Computed values

Q: What does DFT (r2SCAN) give for zinc-blende Si0.5Ge0.5 (uniaxial strain ∥ [001]: -1.2%)?
A: The strain-induced change in total energy is 1.166 meV/atom and the applied uniaxial stress (σ > 0 for tension) is -1.447 GPa.

Task: estimate the DFT (r2SCAN) result for alpha-silver antimony sulfide in C2/c ((100) in-plane biaxial strain of -2.4%).
Answer: strain-induced change in total energy 3.412 meV/atom and mean biaxial stress (tension positive) -0.928 GPa

Q: What does bond-order (force field) give for hexagonal zinc telluride in P63mc (biaxially strained by -2.4% in the (10-10) plane, cell otherwise fixed)?
A: The strain-induced change in total energy is 14.51 meV/atom and the mean biaxial stress (tension positive) is -3.745 GPa.

Q: What does DFT (r2SCAN) give for Ta3Nb2VAs3P3 in C2 (+1.5% uniaxial strain along [001])?
A: The strain-induced change in total energy is 3.592 meV/atom and the applied uniaxial stress (σ > 0 for tension) is 4.696 GPa.

Q: What does DFT (r2SCAN) give for ZnGaAsS in R3m (biaxially strained by +1.6% in the (0001) plane, cell otherwise fixed)?
A: The strain-induced change in total energy is 6.027 meV/atom and the mean biaxial stress (tension positive) is 2.733 GPa.

Task: estimate the GFN1-xTB (tight binding) result for Nb7Sn in I4/mmm ((110) in-plane biaxial strain of +1.2%).
Answer: strain-induced change in total energy 1.662 meV/atom and mean biaxial stress (tension positive) 1.093 GPa

Q: What does DFT (PBEsol) give for CuNbO3 in C2/m (+3% uniaxial strain along [100])?
A: The strain-induced change in total energy is 2.315 meV/atom and the applied uniaxial stress (σ > 0 for tension) is 2.123 GPa.

Task: estimate the GFN1-xTB (tight binding) result for ordered Si0.5Ge0.1Sn0.4 in R3m ((10-10) in-plane biaxial strain of -0.5%).
Answer: strain-induced change in total energy 0.395 meV/atom and mean biaxial stress (tension positive) -0.505 GPa

Q: What does PET-OMat-S (machine-learned potential) give for hexagonal tungsten trioxide in P6/mmm ((11-20) in-plane biaxial strain of +2%)?
A: The strain-induced change in total energy is 17.04 meV/atom and the mean biaxial stress (tension positive) is 8.443 GPa.

Q: What does DFT (r2SCAN) give for Nb12WO33 in C2 ((100) in-plane biaxial strain of +1%)?
A: The strain-induced change in total energy is 2.188 meV/atom and the mean biaxial stress (tension positive) is 2.486 GPa.

Q: What does DFT (r2SCAN) give for ordered Hg0.4Cd0.6Se0.8Te0.2 in Imm2 ((100) in-plane biaxial strain of +2%)?
A: The strain-induced change in total energy is 5.271 meV/atom and the mean biaxial stress (tension positive) is 1.469 GPa.

Q: What does MACE-MPA-0 (machine-learned potential) give for Sc5C in R-3m (+3% shear strain between [11-20] and [1-100])?
A: The strain-induced change in total energy is 2.796 meV/atom and the shear stress is 1.404 GPa.

Q: What does SG4 give for beta-cristobalite SiO2 in I-42d (+2.25% shear strain between [100] and [001])?
A: The strain-induced change in total energy is 0.464 meV/atom and the shear stress is 0.560 GPa.

Task: estimate the PET-MAD-S 1.6 (machine-learned potential) result for Chevrel-phase Mo3Te4 ((11-20) in-plane biaxial strain of -0.8%).
Answer: strain-induced change in total energy 0.508 meV/atom and mean biaxial stress (tension positive) -0.423 GPa

Task: estimate the SevenNet-0 (machine-learned potential) result for red lead in P42/mbc (biaxially strained by +2% in the (100) plane, cell otherwise fixed).
Answer: strain-induced change in total energy 3.897 meV/atom and mean biaxial stress (tension positive) 1.533 GPa

Task: estimate the EAM (force field) result for TaNi7 in Fm-3m (uniaxial strain ∥ [110]: +1.5%).
Answer: strain-induced change in total energy 1.850 meV/atom and applied uniaxial stress (σ > 0 for tension) 3.345 GPa

Task: estimate the DFT (r2SCAN) result for ordered RbTe0.5Se0.5S2 in P1 (uniaxial strain ∥ [001]: -1.2%).
Answer: strain-induced change in total energy 0.209 meV/atom and applied uniaxial stress (σ > 0 for tension) -0.173 GPa

Task: estimate the SevenNet-0+D3(BJ) (machine-learned potential) result for orthorhombic barium indate (uniaxial strain ∥ [010]: -1%).
Answer: strain-induced change in total energy 0.478 meV/atom and applied uniaxial stress (σ > 0 for tension) -0.877 GPa

Task: estimate the SevenNet-l3i5 (machine-learned potential) result for zinc metasilicate in R32 (biaxially strained by -1.5% in the (0001) plane, cell otherwise fixed).
Answer: strain-induced change in total energy 6.568 meV/atom and mean biaxial stress (tension positive) -7.777 GPa

Task: estimate the PET-OMat-S (machine-learned potential) result for Li4Ba2SrCaP4 in C2/m (-0.75% uniaxial strain along [100]).
Answer: strain-induced change in total energy 0.219 meV/atom and applied uniaxial stress (σ > 0 for tension) -0.409 GPa

Task: estimate the DFT (r2SCAN) result for Sr3Hg2P4 in C2/m (+3% biaxial strain in the (010) plane, other dimensions held).
Answer: strain-induced change in total energy 15.53 meV/atom and mean biaxial stress (tension positive) 3.200 GPa

Task: estimate the MACE-MPA-0 (machine-learned potential) result for K2BaIrO4 in I-4m2 ((001) in-plane biaxial strain of -2%).
Answer: strain-induced change in total energy 7.062 meV/atom and mean biaxial stress (tension positive) -3.274 GPa

Task: estimate the EAM (force field) result for ZrFeCo4 in F-43m (-3.6% biaxial strain in the (001) plane, other dimensions held).
Answer: strain-induced change in total energy 46.46 meV/atom and mean biaxial stress (tension positive) -17.85 GPa

Task: estimate the PET-OMAD-S (machine-learned potential) result for ordered Cu2Zn0.5Hg0.5SnSe3Te in Cm (uniaxial ε_[010] = +3%, ε⊥ = 0).
Answer: strain-induced change in total energy 5.971 meV/atom and applied uniaxial stress (σ > 0 for tension) 2.541 GPa

Q: What does DFT (PBEsol) give for BaMnOsO6 in P312 ((0001) in-plane biaxial strain of -3%) (remark: doubtful)?
A: The strain-induced change in total energy is 21.45 meV/atom and the mean biaxial stress (tension positive) is -7.831 GPa.

Q: What does DFT (PBEsol) give for ordered GaP0.4As0.2Sb0.4 in I-4m2 ((001) in-plane biaxial strain of -1%)?
A: The strain-induced change in total energy is 1.794 meV/atom and the mean biaxial stress (tension positive) is -1.121 GPa.

Q: What does PET-OMAD-S+D3(BJ) (machine-learned potential) give for Ag2GeSTe2 in Cmc21 (-0.8% uniaxial strain along [100])?
A: The strain-induced change in total energy is 0.197 meV/atom and the applied uniaxial stress (σ > 0 for tension) is 0.125 GPa.

Task: estimate the DFT (r2SCAN) result for ordered Ba1.5Sr0.5GeO4 in Amm2 (+1.5% shear deformation between [100] and [010]).
Answer: strain-induced change in total energy 0.568 meV/atom and shear stress 0.849 GPa

Task: estimate the SevenNet-0 (machine-learned potential) result for BaRh3Sn2 in P6/mmm ((11-20) in-plane biaxial strain of -2%).
Answer: strain-induced change in total energy 8.561 meV/atom and mean biaxial stress (tension positive) -3.180 GPa

Q: What does DFT (PBEsol) give for FeSi-type cobalt monogermanide ((111) in-plane biaxial strain of -0.75%)?
A: The strain-induced change in total energy is 1.591 meV/atom and the mean biaxial stress (tension positive) is -2.641 GPa.

Q: What does DFT (PBEsol) give for CdSnZn2Te4 in I-4 (+1.5% biaxial strain in the (001) plane)?
A: The strain-induced change in total energy is 1.411 meV/atom and the mean biaxial stress (tension positive) is 0.463 GPa.

Q: What does DFT (r2SCAN) give for NiCdF6 in R-3 (uniaxial ε_[0001] = +2%, ε⊥ = 0)?
A: The strain-induced change in total energy is 0.570 meV/atom and the applied uniaxial stress (σ > 0 for tension) is 1.599 GPa.